| Formula | Space group | Method | Calculated excess of the least direct gap over the band gap by G0W0, before the exciton [eV] |
|---|---|---|---|
| La2Ti4O11 | P63 | G₀W₀@r2SCAN | 0.11 |
| NaBaTiTaO6 | R3m | G₀W₀@r2SCAN | 0.00 |